Simulation summary

* SrRuAs2 (P4/nmm): r²SCAN N_4d(E<sub>F</sub>) of Sr in states/(eV·Sr atom) 0.22, N_4d(E<sub>F</sub>) of Ru in states/(eV·Ru atom) 0.81, N_4s(E<sub>F</sub>) of As in states/(eV·As atom) 0.008, N_4p(E<sub>F</sub>) of As in states/(eV·As atom) 0.25
* WRu3 (P63/mmc): r²SCAN N_5d(E<sub>F</sub>) of W in states/(eV·W atom) 0.63, N_4d(E<sub>F</sub>) of Ru in states/(eV·Ru atom) 0.98
* HfIr<sub>4</sub>Zn<sub>2</sub>Sn (P4/mmm): r²SCAN N_5d(E<sub>F</sub>) of Hf in states/(eV·Hf atom) 0.12, N_5d(E<sub>F</sub>) of Ir in states/(eV·Ir atom) 0.27, N_3d(E<sub>F</sub>) of Zn in states/(eV·Zn atom) 0.009, N_5s(E<sub>F</sub>) of Sn in states/(eV·Sn atom) 0.035, N_5p(E<sub>F</sub>) of Sn in states/(eV·Sn atom) 0.091
* K<sub>4</sub>PaPu<sub>3</sub>S<sub>8</sub> (R-3m): r2SCAN+rVV10 N_6d(E<sub>F</sub>) of Pa in states/(eV·Pa atom) 0.20, N_5f(E<sub>F</sub>) of Pa in states/(eV·Pa atom) 1.05, N_6d(E<sub>F</sub>) of Pu in states/(eV·Pu atom) 0.26, N_5f(E<sub>F</sub>) of Pu in states/(eV·Pu atom) 2.63, N_3p(E<sub>F</sub>) of S in states/(eV·S atom) 0.021
* CrMn2Ru (Fm-3m): r²SCAN N_3d(E<sub>F</sub>) of Cr in states/(eV·Cr atom) 0.23, N_3d(E<sub>F</sub>) of Mn in states/(eV·Mn atom) 0.17, N_4d(E<sub>F</sub>) of Ru in states/(eV·Ru atom) 0.51
* LaRhCuSn<sub>2</sub> (P4/nmm): r²SCAN N_5d(E<sub>F</sub>) of La in states/(eV·La atom) 0.75, N_4f(E<sub>F</sub>) of La in states/(eV·La atom) 0.093, N_4d(E<sub>F</sub>) of Rh in states/(eV·Rh atom) 0.56, N_3d(E<sub>F</sub>) of Cu in states/(eV·Cu atom) 0.084, N_5s(E<sub>F</sub>) of Sn in states/(eV·Sn atom) 0.039, N_5p(E<sub>F</sub>) of Sn in states/(eV·Sn atom) 0.31
* CaRuRhB<sub>2</sub> (I-4m2): r²SCAN N_3d(E<sub>F</sub>) of Ca in states/(eV·Ca atom) 0.24, N_4d(E<sub>F</sub>) of Ru in states/(eV·Ru atom) 0.47, N_4d(E<sub>F</sub>) of Rh in states/(eV·Rh atom) 0.29, N_2p(E<sub>F</sub>) of B in states/(eV·B atom) 0.22
* Mg<sub>3</sub>NiRh<sub>2</sub> (Cmmm): r²SCAN N_3d(E<sub>F</sub>) of Ni in states/(eV·Ni atom) 0.64, N_4d(E<sub>F</sub>) of Rh in states/(eV·Rh atom) 0.46
* LaAuZn<sub>3</sub> (Cmcm): r²SCAN N_5d(E<sub>F</sub>) of La in states/(eV·La atom) 1.72, N_4f(E<sub>F</sub>) of La in states/(eV·La atom) 0.15, N_5d(E<sub>F</sub>) of Au in states/(eV·Au atom) 0.095, N_3d(E<sub>F</sub>) of Zn in states/(eV·Zn atom) 0.011
* Mn<sub>2</sub>Fe<sub>3</sub>Sn(PO<sub>4</sub>)<sub>6</sub> (P1): r2SCAN+U N_3d(E<sub>F</sub>) of Mn in states/(eV·Mn atom) 1.32, N_3d(E<sub>F</sub>) of Fe in states/(eV·Fe atom) 0.024, N_5s(E<sub>F</sub>) of Sn in states/(eV·Sn atom) 0.002, N_5p(E<sub>F</sub>) of Sn in states/(eV·Sn atom) 0.003, N_3p(E<sub>F</sub>) of P in states/(eV·P atom) 0.007, N_2p(E<sub>F</sub>) of O in states/(eV·O atom) 0.12
* Mg6Ag10Zn (P-31m): r²SCAN N_4d(E<sub>F</sub>) of Ag in states/(eV·Ag atom) 0.033, N_3d(E<sub>F</sub>) of Zn in states/(eV·Zn atom) 0.003
* Y3Ni2 (Cmmm): r²SCAN N_4d(E<sub>F</sub>) of Y in states/(eV·Y atom) 0.89, N_3d(E<sub>F</sub>) of Ni in states/(eV·Ni atom) 0.28
* LaMg<sub>11</sub>Cu (C2/m): r²SCAN N_5d(E<sub>F</sub>) of La in states/(eV·La atom) 1.30, N_4f(E<sub>F</sub>) of La in states/(eV·La atom) 0.086, N_3d(E<sub>F</sub>) of Cu in states/(eV·Cu atom) 0.047
* Ag<sub>4</sub>AuGa<sub>3</sub> (I4/mmm): r²SCAN N_4d(E<sub>F</sub>) of Ag in states/(eV·Ag atom) 0.059, N_5d(E<sub>F</sub>) of Au in states/(eV·Au atom) 0.091, N_4s(E<sub>F</sub>) of Ga in states/(eV·Ga atom) 0.15, N_4p(E<sub>F</sub>) of Ga in states/(eV·Ga atom) 0.39
* Mg2CoIrGe2 (Ibam): r²SCAN N_3d(E<sub>F</sub>) of Co in states/(eV·Co atom) 0.78, N_5d(E<sub>F</sub>) of Ir in states/(eV·Ir atom) 0.36, N_4s(E<sub>F</sub>) of Ge in states/(eV·Ge atom) 0.047, N_4p(E<sub>F</sub>) of Ge in states/(eV·Ge atom) 0.42
* LaPd<sub>4</sub>CuZn<sub>2</sub> (R-3m): r²SCAN N_5d(E<sub>F</sub>) of La in states/(eV·La atom) 0.98, N_4f(E<sub>F</sub>) of La in states/(eV·La atom) 0.097, N_4d(E<sub>F</sub>) of Pd in states/(eV·Pd atom) 0.16, N_3d(E<sub>F</sub>) of Cu in states/(eV·Cu atom) 0.13, N_3d(E<sub>F</sub>) of Zn in states/(eV·Zn atom) 0.009